bare (0001) face of ruthenium, tricarbonyl(trimethylenemethane)ruthenium adsorbed on a full inhibitor layer of pivalic acid (bound by tBuCOOH → C5H9O2* + ½ H2; 3.8 per nm²), lateral cell area: 1.57 nm² by transition-state theory on optB88-vdW//r2SCAN+rVV10 (remark: not checked against measurements; with estimated vibrations) => Arrhenius activation energy of molecular desorption (250 °C) 0.66 eV, log10 of the rate constant of molecular desorption in s⁻¹ (150 °C) 9.7, log10 of the rate constant of molecular desorption in s⁻¹ (250 °C) 11.2, log10 of the rate constant of molecular desorption in s⁻¹ (350 °C) 12.2
interstitial H near the interface of SiO2 on the polar faces of 4H-SiC, 0.6 Å into the amorphous SiO2 from interface 1, the Si face, (0001), of 4H-SiC against SiO2, bonded to 1 Si at charge +1, bonded to 1 Si at charge -1 by hybrid DFT (HSE06) (remark: one site in one model) => net spin moment (charge state 0) 1 μB, length of the H atom's shortest bond, to Si (charge state 0) 1.484 Å, intrinsic atomic orbital (IAO) charge of the H atom (charge state 0) -0.12 e, largest Hirshfeld spin of one atom, on C (charge state 0) 0.65 μB
Cl_Ta defect 2.2 Å below the Ta(110) surface, Cl shifts off the site during geometry optimization by rev-vdW-DF2 => height of Cl above the clean surface's top atoms -2.90 Å, displacement of Cl from the lattice site 0.83 Å, distance from Cl to the nearest Ta 2.48 Å, Bader charge of Cl -0.90 e, largest displacement of a host atom 0.16 Å
the reaction BH2N(C(CH3)(NCH3))(CH3)* → Me-amd* + BH2* on Ir(111), Me-amd: N,N'-dimethylacetamidinate by harmonic transition-state theory on r2SCAN+rVV10//rev-vdW-DF2 (remark: the same calculation in rev-vdW-DF2 missed its lab check on barriers; a bond is so stretched that an adsorbate may be little more than its pieces; only an estimate, as no saddle converged; further bonds break past the saddle) => log10 of the forward rate constant in s⁻¹ (200 °C) 5.5, log10 of the forward rate constant in s⁻¹ (300 °C) 7.0, log10 of the forward rate constant in s⁻¹ (400 °C) 8.1
an O vacancy in amorphous In-Ga-Zn oxide (In:Ga:Zn = 1:1:4), mean over sites by DFT (r2SCAN) (remark: a learned potential made the glass; not checked against measurements; the RPA puts such levels lower in energy; some of its traps are shallow in r2SCAN, and may ionise in a larger cell) => transition level below conduction band (+2/0) -0.23 eV, transition level below conduction band (+2/0, after any downhill hop at each charge) -0.35 eV, transition level below conduction band (+2/0, with both charges kept at one site) -0.05 eV
non-polar orthorhombic (Pbcn) HfO2 with Al on 6.25% of the cation sites and compensating vacancies on 1.56% of the O sites, with the dopants filling adjacent cation planes in turn, normal to the polar phase's c axis, variable-cell relaxation to zero stress, Hf30Al2O63 supercell by HSE06 on r2SCAN+rVV10 geometries (remark: not checked against measurements) => highest filled level relative to the polar Pca21 phase's (aligned at the anions) -0.31 eV, lowest empty level relative to the polar Pca21 phase's (aligned at the anions) -0.37 eV
bare Rh(111), C atom (bonded to H, 2 C and Ru, and to Rh of the surface) of intact adsorbed Ru(EtCp)2, coverage 1.01 per nm² by r2SCAN ΔSCF on r2SCAN+rVV10 geometries (remark: not checked against measurements; partly dissociated, with a bond stretched by over 18%) => core-level C 1s binding-energy shift (relative to C bonded to H, 2 C and Ru in gaseous Ru(EtCp)2, 1.43, 1.43 and 2.18 Å from its heavy neighbours, after adding the adsorbate-free surface's work function) -0.20 eV, initial-state part of the C 1s shift (relative to C bonded to H, 2 C and Ru in gaseous Ru(EtCp)2, 1.43, 1.43 and 2.18 Å from its heavy neighbours, after adding the adsorbate-free surface's work function) 2.32 eV, final-state (screening) part of the C 1s shift (relative to C bonded to H, 2 C and Ru in gaseous Ru(EtCp)2, 1.43, 1.43 and 2.18 Å from its heavy neighbours, after adding the adsorbate-free surface's work function) -2.52 eV
gas-phase reaction TiMe3 → TiMe2 + Me by a collision-limit estimate on ωB97M-V//PBE0-D3(BJ) (remark: not checked against measurements) => log10 of an upper bound on the high-pressure rate constant in s⁻¹ (200 °C) -11.8, log10 of an upper bound on the high-pressure rate constant in s⁻¹ (300 °C) -6.7, log10 of an upper bound on the high-pressure rate constant in s⁻¹ (400 °C) -3.0
gas-phase metathesis of AlF3 with SiH3N(CH3)2 to form Al(N(CH3)2)F2 and SiH3F by ωB97M-V//ωB97X-D3(BJ) (remark: not checked against measurements) => reaction enthalpy at 298 K -0.3 kJ/mol, Gibbs energy of reaction at 100 °C and 1 bar 2.7 kJ/mol, Gibbs energy of reaction at 200 °C and 1 bar 3.7 kJ/mol, Gibbs energy of reaction at 300 °C and 1 bar 4.9 kJ/mol, Gibbs energy of reaction at 400 °C and 1 bar 6.0 kJ/mol
gas-phase dissociation CH2NMe2 → CH3N(CH)CH3 + H, parent molecule: dimethylaminomethyl radical by PBE0-D3(BJ)//ωB97X-D3(BJ) (remark: not checked against measurements) => bond dissociation energy at 0 K 3.13 eV
amorphous oxide with a metal composition of In:Ga:Zn = 5:1:6, O atom (bonded to 1 Ga and 2 Zn; to 1 In, 1 Ga and 1 Zn without the defect; 2.22 Å from the defect) at an O vacancy (charge 0; the missing O was bonded to 1 In, 1 Ga and 2 Zn; nearest metals Ga at 1.5 Å, In at 2.0 Å, Zn at 2.1 Å, Zn at 2.8 Å and Zn at 2.9 Å) by HSE06 on r2SCAN geometries (remark: such values missed their lab check; a learned potential made the glass) => quadrupole coupling C_Q of ¹⁷O 4.60 MHz
H-covered Si(110), reaction GeH3SiH3(g) + H* → SiH3* + GeH4(g) (exchange with a surface group; the molecule's Si atom gives one of its own H atoms to the leaving group, and takes the surface's) at a surface Si atom, 1.25 nm² cell by transition-state theory on RPBE//r2SCAN+rVV10 (remark: not checked against measurements) => log10 of the rate of crossing the barrier in s⁻¹ (from the gas at 1 Torr, per free site, 400 °C) -12.2, log10 of the rate of crossing the barrier in s⁻¹ (from the gas at 1 Torr, per free site, 600 °C) -8.7, log10 of the rate of crossing the barrier in s⁻¹ (from the gas at 1 Torr, per free site, 800 °C) -6.5, log10 of the rate of crossing the barrier in s⁻¹ (from the gas at 1 Torr, per free site, 1000 °C) -4.9
free-standing (111) slab of polar orthorhombic (Pca21) HfO2 with 8 cation layers, top and bottom surfaces each losing 4 O per 45 Å² cell and gaining 2 F per O lost, polar direction c by r2SCAN+rVV10 (remark: not checked against measurements) => effective coordination number in cation layer 7 (counted from the polarization's positive face) 6.8, effective coordination number in cation layer 8 (counted from the polarization's positive face) 6.3
aqueous conversion of [Sb(SO4)(OH)(H2O)2] (seesaw, singlet, ligand bound by 1 sulfuryl O) to [Sb(HSO4)(OH)2(H2O)] (seesaw, singlet, ligand bound by 1 sulfuryl O, protonated at sulfuryl O), balanced by liquid water; ligand, in any protonation state: sulfate by PBE0-D3(BJ)/SMD//B3LYP-D4 with no outer waters (remark: not checked against measurements) => standard Gibbs energy change at 25 °C -2.6 kJ/mol
anatase TiO2 with 6 Ti replaced by Sn in a supercell of 8 formula units, one SQS supercell relaxed to zero stress, C2/m symmetry, parent anatase axes, a ≤ b by r2SCAN+rVV10 (remark: not checked against measurements) => lattice constant a 3.919 Å, lattice constant b 3.935 Å, lattice constant c 10.133 Å, volume per formula unit 39.07 Å³, largest deviation of a cell angle from 90° 0.2 degrees
(100) HfF4 surface, reaction Hf* + 4 F* + PMe3(g) → Hf vacancy + HfF4(PMe3)(g) at a top Hf atom (originally bonded to 6 F), lateral cell area of 1.52 nm² by RPBE//r2SCAN+rVV10 (remark: not checked against measurements) => overall reaction energy per atom removed 0.23 eV
β-phase Si3N4 (0001) surface functionalized with NH2 at 6.0 groups/nm² and NH at 6.0 groups/nm², etch step (*N)2(*NH)SiF + HCl(g) + NH3(g) → (*N)2SiClF···*NH2 + NH3(g) (HCl adding across the Si-N back bond (to *NH), with NH3 as the proton's relay), periodic slab with a lateral area of 1.50 nm² by RPBE//r2SCAN+rVV10 (remark: not checked against measurements) => reaction energy (from the separated reactants to the separated products) 1.46 eV, reaction energy (from the separated reactants to the adsorbed products, before desorption) 1.34 eV, desorption energy of the gaseous product 0.12 eV
cubic Ge (germanium) in Fd-3m, cubic, under (111)[11-2] shear, all other stress components relaxed by DFT (r2SCAN) => lowest phonon frequency (over a small supercell's wavevectors without the translations, negative if imaginary, at 24.5% shear strain) 1.94 THz
gas-phase reaction MgCp2(NH2Me) → MgCp2 + MeNH2 by ωB97M(2)//PBE0-D3(BJ) (remark: not checked against measurements) => bond dissociation enthalpy at 298 K 46.0 kJ/mol
process TaF2Cl2(g) + e⁻ → TaFCl2(g) + F⁺(g) + 2e⁻ by r2SCAN-D4//ωB97X-D3(BJ) (remark: not checked against measurements; a ground state's spin is unsure) => thermochemical threshold energy at 0 K 23.49 eV
an isolated pair of neutral Mg and Sc atoms, lowest electronic state found by scalar-relativistic r2SCAN => energy of the next electron configuration found above the lowest (2.2 Å apart) 0.52 eV, energy of the next electron configuration found above the lowest (2.4 Å apart) 0.35 eV, energy of the next electron configuration found above the lowest (2.6 Å apart) 0.21 eV, energy of the next electron configuration found above the lowest (2.8 Å apart) 0.12 eV
Si52N56H16 model of Si-rich a-SiN:H with 13% hydrogen content, reaction Si-N + NH3 → Si-NH2 + H-N of one molecule with one Si-N bond, one typical bond, r = 1.75 Å, θ(Si–N–Si) = 118°/127° to it, nearest neighbors of attacked Si: 4 N, of leaving N: 3 Si by r2SCAN on r2SCAN+rVV10 geometries (remark: not checked against measurements; the glass is a bond-switching model) => energy of the molecule beside the bond before it reacts (relative to the free gas and the empty glass) -0.34 eV
Ga dangling bond back-bonded to three N atoms near the interface of SiO2 on the polar faces of GaN, 0.7 Å into the GaN from interface 1, the Ga face, (0001), of GaN against SiO2, total charge 0, reaction: among the atoms of Ga• + HF, a step that breaks N-Ga, Ga-F and O-H and forms Ga-H, Ga-F and Ga-O by LC-ωPBE (remark: one path at one site in one model; a more direct path may be much lower; more than one step, with one saddle converged; not checked against measurements) => forward barrier 1.97 eV, reverse barrier 0.68 eV
tetragonal TiAl3 (titanium trialuminide) in I4/mmm, tetragonal, solute Pt atoms, rich conditions defined by equilibrium with the elemental solids or by vacancy formation energies falling to zero, other intermetallic or compound phases disregarded by optB86b-vdW on r2SCAN geometries (remark: the same calculation in r2SCAN missed its lab check; this route is in doubt) => equilibrium activation energy of diffusion by Al vacancies, from its most stable site (Ti-rich) 2.91 eV, equilibrium activation energy of diffusion by Al vacancies, from its most stable site (Al-rich) 4.13 eV